1. beta-Si3N4 (P63/m), vanadium on the Si site, charge -1, spin 1, about Cs symmetry, nucleus: Si with 4 N at 1.67 to 1.75 Å, 2.96 Å from the atom with the most spin, mean of 2 alike: PBEsol on HSE06 geometries atomic spin population (Voronoi partitioning) 0.013 electrons